DFT results

Q: What does a mean-field microkinetic model on optB88-vdW//rev-vdW-DF2 (worse than guessing on published processes) give for thermal Ru ALD on Ru(0001) with RuCl4 as precursor and AlH3(N(CH3)3) as co-reactant (doses: 10 Pa for 2 s then 100 Pa for 10 s, with 5 s purges) (remark: this model missed its lab check; saturation is unsure, as dense layers rebuild the surface; the cycles deposit an excess of the co-reactant's metal, off the film's composition, with solid C favoured; the co-reactant alone keeps depositing its own metal)?
A: The net areal density of Ru atoms added per cycle at 300 °C is 21 atoms/nm².